DFT results

In3GaSbPAs2 [Cm] by PBEsol => lowest optical phonon at the zone centre (negative if imaginary) 34.06 cm⁻¹
Au2Al2S3Se [C2, No. 5] by PBEsol => lowest optical phonon at the zone centre (negative if imaginary) 32.20 cm⁻¹, mean electronic relative permittivity 8.115, long-wavelength refractive index (mean over directions) 2.849
BeZn3S4 [P-43m] by PET-OMat-S (machine-learned potential) => lowest optical phonon at the zone centre (negative if imaginary) 93.48 cm⁻¹
Ta3W2 [I4/mmm] by EAM (force field) => lowest optical phonon at the zone centre (negative if imaginary) 89.98 cm⁻¹
RbCdIrH6 [F-43m, No. 216] by PBEsol => lowest optical phonon at the zone centre (negative if imaginary) -38.24 cm⁻¹, mean electronic relative permittivity 5.419, long-wavelength refractive index (mean over directions) 2.328, birefringence (extraordinary less ordinary index) 0.000
Zn3TeN4 [I-42m] by HISS => lowest optical phonon at the zone centre (negative if imaginary) 160.5 cm⁻¹
ordered ZnS0.8Te0.2 [P3m1, No. 156], uniaxial strain ∥ [1-100]: -1% by PET-OMAD-S (machine-learned potential) => lowest optical phonon at the zone centre (negative if imaginary) 21.89 cm⁻¹
MoWAl [Cmcm, No. 63] by PET-OMat-S (machine-learned potential) => lowest optical phonon at the zone centre (negative if imaginary) -55.76 cm⁻¹
Cd2ZnSeTe2 [I-4m2, No. 119] by LDA => lowest optical phonon at the zone centre (negative if imaginary) 40.51 cm⁻¹
Ba2MgAl2As4 [C2/m] by PBEsol => lowest optical phonon at the zone centre (negative if imaginary) 48.56 cm⁻¹, mean lattice thermal conductivity at 300 K 1.914 W/(m K), mean lattice thermal conductivity at 300 K with a single isotope of each element 1.919 W/(m K)
BaO3 [Aea2, No. 41], pressurized to 2.5 GPa by HSE06 => lowest optical phonon at the zone centre (negative if imaginary) 46.85 cm⁻¹
AgNCO [P21/m, No. 11], biaxially strained by +2% in the (001) plane, cell otherwise fixed by LDA => lowest optical phonon at the zone centre (negative if imaginary) 34.51 cm⁻¹
LaNbAl4 [F-43m, No. 216], lattice fixed to that of ScNbAl4 by PBEsol => lowest optical phonon at the zone centre (negative if imaginary) 126.7 cm⁻¹
YGa3N4 [Pmm2], on the lattice of InGa3N4 by PBEsol => lowest optical phonon at the zone centre (negative if imaginary) 98.44 cm⁻¹, mean electronic relative permittivity 6.597, long-wavelength refractive index (mean over directions) 2.568
K2TaSCl5 [I4mm, No. 107] by PET-MAD-S 1.6+D3(BJ) (machine-learned potential) => lowest optical phonon at the zone centre (negative if imaginary) -46.85 cm⁻¹
GaAlB3N5 [R3m, No. 160], pressurized to 5 GPa by r²SCAN => lowest optical phonon at the zone centre (negative if imaginary) 129.7 cm⁻¹